titanium disilicide (Fddd), P in an interstitial position (P_i), another low site, P takes a site of Si and pushes that atom out, P next to 5 Si and 5 Ti, host Si displaced off the lattice sites, 0.21 Å from the nearest ideal Si site by r²SCAN → q_Bader(P) -1.30 e, QTAIM atomic basin volume of P 17.5 Å^3
iridium (Fm-3m), in shear on (110) along [001], other stresses relaxed by r²SCAN (remark: past the first instability in r2SCAN) → length of the most stretched Ir–Ir bond at 14% shear strain 2.877 Å, length of the most stretched Ir–Ir bond at 17.5% shear strain 2.926 Å, length of the most stretched Ir–Ir bond at 21% shear strain 2.980 Å, length of the most stretched Ir–Ir bond at 24.5% shear strain 3.036 Å, length of the most stretched Ir–Ir bond at 26.2% shear strain 3.066 Å, length of the most stretched Ir–Ir bond at 28% shear strain 3.100 Å
OH/H2O-terminated GaN(0001) (3:1, one ligand on every top Ga) after HF adsorption at 1.9 nm⁻², 1.05 nm² cell by r2SCAN+rVV10 (remark: from a provisional projection; the polar slab has an unscreened field; the starting surface has a lower form) → ICOHP(H-O), mean for added H bonded to 1 O -8.19 eV, mean ICOBI per H–O bond, added H with 1 O neighbors 0.63
amorphous indium zinc oxide with an atomic In:Zn ratio of 1:3, O atom (bonded to 1 In and 3 Zn at 1.94 to 2.15 Å), defect-free, quenched sample 4 by LAK on r2SCAN geometries (remark: such values missed their lab check; a learned potential made the glass) → C_Q(¹⁷O) -2.29 MHz
PdAl (P213), interstitial Pd by GGA-PBEsol (remark: not checked against measurements) → defect formation energy (effective), E_f^eff, for the on-stoichiometry crystal at 300 °C 3.49 eV
Ta3B2 (P4/mbm), (111) top surface, current along [10-1], single crystal with fully diffuse surfaces by r2SCAN + a Boltzmann size-effect model (remark: not checked against measurements; its bulk resistivity comes from a calculation that missed its lab check) → 295 K resistivity of a square nanowire, 5 nm × 5 nm cross-section 44.0 micro-ohm cm, 295 K resistivity of a square nanowire, 10 nm × 10 nm cross-section 27.1 micro-ohm cm, 295 K resistivity of a square nanowire, 20 nm × 20 nm cross-section 18.4 micro-ohm cm
4H-silicon carbide, P-vacancy pair (P_C–V_Si), on the hexagonal site of C and the quasi-cubic site of Si, net spin 1 μB at charge -2 and 0 μB at charge -3, in a metastable form at charge -3 by r2SCAN + one-dimensional multiphonon theory with HSE06 coupling (remark: the same atoms are lower as another defect; such values missed their lab check badly, and real capture can be far faster) → direct NMP electron capture cross section, 300 K, charge state -2 1.5e-19 cm²
amorphous In-Ga-Zn-O (In:Ga:Zn = 1:3:2), In atom (neighbours O at 2.10, 2.10, 2.10, 2.15 and 2.27 Å; nearest metal Ga at 2.98 Å; 4.73 Å from the defect) at an O vacancy (charge +1; the missing O was bonded to 1 In and 2 Ga; nearest metals In at 2.1 Å, Ga at 2.1 Å, Ga at 2.8 Å, Ga at 3.2 Å and Ga at 3.3 Å) by LAK on r2SCAN geometries (remark: a learned potential made the glass; it may ionize in a larger cell; this form is never the stable one in HSE06) → s-orbital spin population in the atom's PAW sphere 0.009 electrons, l = 1 projected spin population in the atom's PAW augmentation sphere 0.003 electrons, on-site d spin population (PAW sphere) 0.000 electrons